Relaxed structures from a DFT study of the gas-phase protolysis TiI4 + CH3C(O)OH → Ti(CH3C(O)O)I3 + HI

They can include metastable forms and fragments. Learned potentials proposed many of the starting structures.

A free molecule (2 C, 3 H, 3 I, 2 O and 1 Ti atoms, singlet), relaxed in ωB97X-D3(BJ):
11
pbc="F F F"
Ti -0.758 -0.499 -1.533
C 0.898 0.584 1.843
H 1.912 0.978 1.708
H 0.897 -0.282 2.52
H 0.252 1.357 2.289
C 0.312 0.185 0.53
O 0.85 0.448 -0.581
O -0.807 -0.449 0.469
I -2.98 -1.708 -1.541
I -1.281 1.507 -2.945
I 0.707 -2.121 -2.759

The reactants' complex (2 C, 4 H, 4 I, 2 O and 1 Ti atoms, singlet), relaxed in ωB97X-D3(BJ):
13
pbc="F F F"
Ti 1.209 -1.62 0.763
I 1.711 -0.381 2.918
I -0.97 -2.913 0.502
I 2.624 -3.647 1.298
I 2.618 -1.078 -1.359
C -1.68 1.65 -0.159
H -2.544 0.98 -0.3
H -1.643 1.932 0.901
H -1.794 2.529 -0.805
C -0.452 0.872 -0.507
O 0.031 0.052 0.274
O 0.048 1.101 -1.697
H 0.842 0.523 -1.828
